Simulation summary

According to r²SCAN, Mn6Bi3SeS2 (space group C2/m) has a crystallographic density Dx of 7.142 g/cc, a nearest-neighbor distance averaged over all atoms of 2.690 angstrom, an a-axis lattice constant of 6.617 angstrom, a b of 11.45 angstrom, a c of 7.099 angstrom and a conventional-cell β of 108.1 deg. At the r²SCAN level, Tl2Se5 (thallium selenide) (space group I4/m) shows a crystallographic density Dx of 6.511 g/cc, a nearest-neighbor distance averaged over all atoms of 2.678 angstrom, an a-axis lattice constant of 7.514 angstrom, a c of 7.261 angstrom and an avg. NN distance at the Tl site (4 neighbors) of 2.708 angstrom. At the PBEsol level, MoVN2 (space group P-6) shows a crystallographic density Dx of 7.951 g/cc, a nearest-neighbor distance averaged over all atoms of 2.086 angstrom, an a-axis lattice constant of 4.827 angstrom, a c of 5.431 angstrom and an avg. NN distance at the Mo site (6 neighbors) of 2.128 angstrom. At the r²SCAN level, CsIrO2 (cesium iridium oxide) (space group P-3m1) shows a crystallographic density Dx of 9.531 g/cc, a nearest-neighbor distance averaged over all atoms of 2.348 angstrom, an a-axis lattice constant of 3.338 angstrom, a c of 6.449 angstrom and an avg. NN distance at the O site (3 neighbors) of 2.121 angstrom. According to r²SCAN, cubic silicon nitride (+0.8% [001] uniaxial strain) has a crystallographic density Dx of 4.017 g/cc, a nearest-neighbor distance averaged over all atoms of 1.804 angstrom, a distance from silicon to the closest atom in its first coordination shell of 1.776 angstrom, a d_max from Si to its first coordination shell of 1.889 angstrom and a ⟨ε⊥⟩ of -0.206 %. Measurements on Si3N4 (cubic spinel, Fd-3m) find a density of 3.93 g/cm³ (approximate, high-pressure phase metastable at ambient pressure). At the PBEsol level, ordered HgS0.25Se0.75 (space group P-4m2) shows a crystallographic density Dx of 7.909 g/cc, a nearest-neighbor distance averaged over all atoms of 2.623 angstrom, an a-axis lattice constant of 4.302 angstrom, a c of 12.15 angstrom and an avg. NN distance at the Hg site (4 neighbors) of 2.634 angstrom. At the r²SCAN level, ordered SnSe0.5Te0.5 (space group P4/nmm) shows a crystallographic density Dx of 6.163 g/cc, a nearest-neighbor distance averaged over all atoms of 3.002 angstrom, an a-axis lattice constant of 4.395 angstrom, a c of 12.39 angstrom and an avg. NN distance at the Sn site (6 neighbors) of 3.105 angstrom. According to r2SCAN+rVV10, Hf2VSSe5 (space group P3m1) has a crystallographic density Dx of 6.627 g/cc, a nearest-neighbor distance averaged over all atoms of 2.589 angstrom, an a-axis lattice constant of 3.640 angstrom, a c of 18.23 angstrom and an avg. NN distance at the V site (6 neighbors) of 2.548 angstrom. At the r²SCAN level, HfSi4C5 (space group P3m1) shows a crystallographic density Dx of 5.118 g/cc, a nearest-neighbor distance averaged over all atoms of 1.916 angstrom, an a-axis lattice constant of 3.156 angstrom, a c of 13.20 angstrom and an avg. NN distance at the Hf site (4 neighbors) of 2.103 angstrom. At the PBEsol level, HSe (space group P-1) shows a crystallographic density Dx of 3.773 g/cc, a nearest-neighbor distance averaged over all atoms of 1.494 angstrom, an a-axis lattice constant of 3.930 angstrom, a b of 3.975 angstrom, a c of 5.071 angstrom and an avg. NN distance at the H site (5 neighbors) of 2.593 angstrom. At the r²SCAN level, Mg2SeTe (space group P-4m2) shows a crystallographic density Dx of 3.560 g/cc, a nearest-neighbor distance averaged over all atoms of 2.647 angstrom, an a-axis lattice constant of 4.389 angstrom, a c of 6.178 angstrom and an avg. NN distance at the Mg site (4 neighbors) of 2.686 angstrom. According to r²SCAN, Cs3RbAu2P2 (cesium rubidium gold phosphide) (space group Pm) has a crystallographic density Dx of 5.683 g/cc, a nearest-neighbor distance averaged over all atoms of 3.007 angstrom, an a-axis lattice constant of 6.502 angstrom, a b of 6.649 angstrom, a c of 6.748 angstrom and a conventional-cell β of 109.7 deg. At the r²SCAN level, the Hf-Pd-Pt compound Hf2PdPt3 (space group P4mm) shows a crystallographic density Dx of 16.98 g/cc, a nearest-neighbor distance averaged over all atoms of 2.781 angstrom, an a-axis lattice constant of 3.434 angstrom, a c of 8.695 angstrom and an avg. NN distance at the Pt site (10 neighbors) of 2.850 angstrom. At the r²SCAN level, Al7P2As3Bi2 (space group R3m) shows a crystallographic density Dx of 4.320 g/cc, a nearest-neighbor distance averaged over all atoms of 2.463 angstrom, an a-axis lattice constant of 4.100 angstrom, a c of 70.77 angstrom and an avg. NN distance at the Bi site (4 neighbors) of 2.651 angstrom. At the r²SCAN level, Hf3TaC2N2 (space group P4/mmm) shows a crystallographic density Dx of 13.64 g/cc, a nearest-neighbor distance averaged over all atoms of 2.258 angstrom, an a-axis lattice constant of 3.204 angstrom, a c of 9.107 angstrom and an avg. NN distance at the Ta site (6 neighbors) of 2.264 angstrom. According to r2SCAN+D3(BJ), Sn3S5Se (space group P3m1) has a crystallographic density Dx of 4.802 g/cc, a nearest-neighbor distance averaged over all atoms of 2.632 angstrom, an a-axis lattice constant of 3.607 angstrom, a c of 18.27 angstrom and an avg. NN distance at the Sn site (6 neighbors) of 2.637 angstrom. According to r²SCAN, ZnP2 (space group I4122) has a crystallographic density Dx of 3.804 g/cc, a nearest-neighbor distance averaged over all atoms of 2.276 angstrom, an a-axis lattice constant of 7.286 angstrom, a c of 4.188 angstrom and an avg. NN distance at the Zn site (4 neighbors) of 2.449 angstrom. Measurements on ZnP2 (phase not stated) find a density of 3.51 g/cm³. At the HSE06 level, Rb2Na2MgZn3As4 (space group Fmm2) shows a crystallographic density Dx of 3.991 g/cc, a nearest-neighbor distance averaged over all atoms of 2.810 angstrom, an a-axis lattice constant of 8.551 angstrom, a b of 8.622 angstrom, a c of 16.64 angstrom and an average bond length from Mg to its 4 closest atoms of 2.658 angstrom. According to r²SCAN, BaSeI (space group Immm) has a crystallographic density Dx of 4.567 g/cc, a nearest-neighbor distance averaged over all atoms of 3.090 angstrom, an a-axis lattice constant of 4.675 angstrom, a b of 6.820 angstrom, a c of 15.66 angstrom and a Se-site bond distance averaged over the first neighbor shell of 2.399 angstrom. At the r²SCAN level, Co2IrSi3 (cobalt iridium silicide) (space group P4/mmm) shows a crystallographic density Dx of 9.672 g/cc, a nearest-neighbor distance averaged over all atoms of 2.399 angstrom, an a-axis lattice constant of 2.861 angstrom, a c of 8.268 angstrom and an avg. NN distance at the Co site (8 neighbors) of 2.389 angstrom. At the HSE06+D3 level, ordered Mg0.75Cd0.25At2 (space group I-42m) shows a crystallographic density Dx of 5.750 g/cc, a nearest-neighbor distance averaged over all atoms of 2.838 angstrom, an a-axis lattice constant of 6.288 angstrom, a c of 27.25 angstrom, an average bond length from Mg to its 4 closest atoms of 2.833 angstrom and an average bond length from Cd to its 4 closest atoms of 2.897 angstrom. At the r²SCAN level, AgPd (space group I41/amd) shows a crystallographic density Dx of 11.12 g/cc, a nearest-neighbor distance averaged over all atoms of 2.826 angstrom, an a-axis lattice constant of 4.006 angstrom, a c of 7.975 angstrom and an avg. NN distance at the Ag site (12 neighbors) of 2.828 angstrom. According to HSE06, ZnSiO3 (zinc metasilicate) (space group Amm2) has a crystallographic density Dx of 3.593 g/cc, a nearest-neighbor distance averaged over all atoms of 1.696 angstrom, an a-axis lattice constant of 2.882 angstrom, a b of 5.420 angstrom, a c of 8.372 angstrom and an avg. NN distance at the Si site (4 neighbors) of 1.648 angstrom. When ZnSiO3 (amorphous) is measured, the density is 3.86 g/cm³ (glass). At the r²SCAN level, AlNiP (space group P4/nmm) shows a crystallographic density Dx of 4.945 g/cc, a nearest-neighbor distance averaged over all atoms of 2.353 angstrom, an a-axis lattice constant of 3.851 angstrom, a c of 5.282 angstrom and an avg. NN distance at the Al site (9 neighbors) of 2.576 angstrom. At the HSE06 level, InCdBiBr6 (indium cadmium bismuth bromide) (space group P312) shows a crystallographic density Dx of 4.504 g/cc, a nearest-neighbor distance averaged over all atoms of 2.869 angstrom, an a-axis lattice constant of 7.305 angstrom, a c of 7.306 angstrom and an average bond length from Br to its 2 closest atoms of 2.837 angstrom. At the r²SCAN level, the Zr-Ti-Mo-Li compound ZrTiMoLi (space group F-43m) shows a crystallographic density Dx of 5.922 g/cc, a nearest-neighbor distance averaged over all atoms of 2.804 angstrom, an a-axis lattice constant of 6.475 angstrom and an avg. NN distance at the Li site (8 neighbors) of 2.804 angstrom. According to PBEsol, SrGa2O4 (strontium gallate) (space group P2_1/m) has a crystallographic density Dx of 5.715 g/cc, a nearest-neighbor distance averaged over all atoms of 2.036 angstrom, an a-axis lattice constant of 5.802 angstrom, a b of 4.021 angstrom, a c of 7.395 angstrom and a conventional-cell β of 101.3 deg. According to r²SCAN, WNbSi2 (tungsten niobium silicide) (space group P4mm) has a crystallographic density Dx of 9.367 g/cc, a nearest-neighbor distance averaged over all atoms of 2.620 angstrom, an a-axis lattice constant of 3.262 angstrom, a c of 5.546 angstrom and an avg. NN distance at the Nb site (14 neighbors) of 2.894 angstrom. According to r²SCAN, Sr2Pd3O5 (strontium palladium oxide) (space group Cmmm) has a crystallographic density Dx of 6.694 g/cc, a nearest-neighbor distance averaged over all atoms of 2.146 angstrom, an a-axis lattice constant of 4.052 angstrom, a b of 20.41 angstrom, a c of 3.446 angstrom and an avg. NN distance at the Pd site (4 neighbors) of 2.025 angstrom. At the r²SCAN level, Li2PbI4 (space group C2/m) shows a crystallographic density Dx of 4.505 g/cc, a nearest-neighbor distance averaged over all atoms of 2.825 angstrom, an a-axis lattice constant of 14.99 angstrom, a b of 4.717 angstrom, a c of 7.803 angstrom and a conventional-cell β of 103.2 deg. At the r²SCAN level, MoIr2Si2 (space group P-3m1) shows a crystallographic density Dx of 12.11 g/cc, a nearest-neighbor distance averaged over all atoms of 2.449 angstrom, an a-axis lattice constant of 4.085 angstrom, a c of 5.090 angstrom and an avg. NN distance at the Mo site (6 neighbors) of 2.588 angstrom. According to r²SCAN, the Rh-Cu-Al compound RhCu2Al2 (space group P3m1) has a crystallographic density Dx of 6.580 g/cc, a nearest-neighbor distance averaged over all atoms of 2.458 angstrom, an a-axis lattice constant of 4.014 angstrom, a c of 5.137 angstrom and an avg. NN distance at the Rh site (11 neighbors) of 2.602 angstrom.